First-principles data

When a Si atom (in SiH3; bonded to 3 H, and to Co of the surface) of reacted SiH4 (split into SiH3 (on Co) and H (on Co and Si)) on CoSi<sub>2</sub>(111) (bare, Si-Co-Si termination) (surface coverage 0.91 nm⁻²) is calculated with RPBE ΔSCF on r2SCAN+rVV10 geometries (remark: its lab check passed, but had no case like this; other products may be lower), the Si 2p3/2 BE (vs. E<sub>F</sub>, one-point calibration to experiment) is 99.22 eV and the Si 2p3/2 binding energy shift relative to the substrate peak is -0.27 eV.